Computed values

Calculations on B1 TbTe with r2SCAN+rVV10 yield a density of 8.19 g/cm^3 and a total density of states (TDOS) at E_F of 0.535 per eV per atom.